r²SCAN run on TaSi2 (P3212), K substituting for Ta, 1 in 9 finished: average DOS within approximately ±0.4 eV of the Fermi level = 0.275 states/eV per atom
MS-PBEl run on tetragonal SrCaCoMoO6 (#82) finished: average DOS within approximately ±0.4 eV of the Fermi level = 0.122 states/eV per atom, spin polarisation near the Fermi level = 82.49 %, highest spin magnetic moment among all atomic sites = 0.942 Bohr magnetons
HSE06 run on rhombohedral Co2AuSi4 (#166), As substitutional on Si (AsSi) (10-fold site), 1-in-16 replacement finished: average DOS within approximately ±0.4 eV of the Fermi level = 0.283 states/eV per atom
TM run on rhombohedral Mg3TiRh4 (#166) finished: average DOS within approximately ±0.4 eV of the Fermi level = 0.407 states/eV per atom
BEEF-vdW run on tetragonal Rh3CuAl2 (#123), neutral missing Al atom (VAl), periodic cell with 24 atoms finished: average DOS within approximately ±0.4 eV of the Fermi level = 0.766 states/eV per atom
r2SCAN+rVV10 run on Ti3Rh2NiGaAl2 (Amm2), Nb substituting for Ti (site 1 of 2), 16.7% Nb finished: average DOS within approximately ±0.4 eV of the Fermi level = 0.484 states/eV per atom
r2SCAN+D3(BJ)-ATM run on tetragonal Zr2AsN (#123) finished: average DOS within approximately ±0.4 eV of the Fermi level = 0.439 states/eV per atom
vdW-DF3-opt2 run on Sc3ZnO (Pm-3m), N substituting for O, 1 in 7 finished: average DOS within approximately ±0.4 eV of the Fermi level = 0.510 states/eV per atom
PBEsol run on monoclinic HfTi5C3 (#12), neutral missing Hf atom (VHf), periodic cell with 36 atoms finished: average DOS within approximately ±0.4 eV of the Fermi level = 0.754 states/eV per atom
LDA run on trigonal Zr5Te6 (#164), Mo substitutional on Zr (MoZr) (site 2 of 4), 1-in-15 replacement finished: average DOS within approximately ±0.4 eV of the Fermi level = 0.676 states/eV per atom
r²SCAN run on orthorhombic Zr4GaC2 (#63), Hf substitutional on Zr (HfZr) (4-fold site), 1-in-24 replacement finished: average DOS within approximately ±0.4 eV of the Fermi level = 0.467 states/eV per atom
HSEsol run on TaNb3Al12 (P2/m), Ni substituting for Al (site 1 of 6), 1 in 24 finished: average DOS within approximately ±0.4 eV of the Fermi level = 0.218 states/eV per atom, spin polarisation near the Fermi level = -2.95 %, cell spin magnetic moment = 1.133 Bohr magnetons, highest spin magnetic moment among all atomic sites = 0.922 Bohr magnetons
HSE06 run on orthorhombic NiAg2Cu5 (#47) finished: average DOS within approximately ±0.4 eV of the Fermi level = 0.264 states/eV per atom
OFR2 run on monoclinic WAl4 (#8) finished: average DOS within approximately ±0.4 eV of the Fermi level = 0.326 states/eV per atom
r2SCAN+rVV10 run on trigonal CuSnSb (#156) finished: average DOS within approximately ±0.4 eV of the Fermi level = 0.398 states/eV per atom, C11 = 57.91 GPa, C33 = 68.23 GPa
BEEF-vdW run on monoclinic La3Ru2Sn7 (#10), As substitutional on Sn (AsSn) (site 2 of 4), 1-in-14 replacement finished: average DOS within approximately ±0.4 eV of the Fermi level = 0.664 states/eV per atom
HSE06 run on cubic HfMoCr4 (#216), neutral missing Mo atom (VMo), periodic cell with 24 atoms finished: average DOS within approximately ±0.4 eV of the Fermi level = 0.547 states/eV per atom
HSE06 run on rock-salt CdO, Ta substitutional on Cd (TaCd), 1-in-16 replacement finished: average DOS within approximately ±0.4 eV of the Fermi level = 0.073 states/eV per atom
WC run on orthorhombic CaAuZnGa2 (#44), neutral Ca-on-Ga antisite defect (CaGa) (4-fold site), periodic cell with 25 atoms finished: average DOS within approximately ±0.4 eV of the Fermi level = 0.395 states/eV per atom
BEEF-vdW run on Y5Ir2Ga (Fmmm) finished: average DOS within approximately ±0.4 eV of the Fermi level = 0.956 states/eV per atom
vdW-DF2 run on monoclinic Ba3In2Ge4 (#12) finished: average DOS within approximately ±0.4 eV of the Fermi level = 0.232 states/eV per atom
r2SCAN+SOC run on orthorhombic Ta4NbV3C8 (#25), P substitutional on C (P_C) (site 4 of 6), 1-in-16 replacement finished: average DOS within approximately ±0.4 eV of the Fermi level = 0.394 states/eV per atom
r²SCAN run on rhombohedral Zr4Cu3AuAlGa3 (#160) finished: average DOS within approximately ±0.4 eV of the Fermi level = 0.212 states/eV per atom, Voigt–Reuss–Hill shear modulus = 62.30 GPa, isotropic Young's modulus in the Voigt–Reuss–Hill (VRH) scheme = 159.8 GPa, ΔE_mix vs. P-43m Zr4Au4AlGa3 and P-43m Zr4Cu4AlGa3 = 11.01 meV atom⁻¹, Poisson's ratio (Voigt–Reuss–Hill average) = 0.282, longitudinal sound speed in the polycrystalline material = 5.264 km/s
AM05 run on Ba2SrPd (Immm) finished: average DOS within approximately ±0.4 eV of the Fermi level = 0.774 states/eV per atom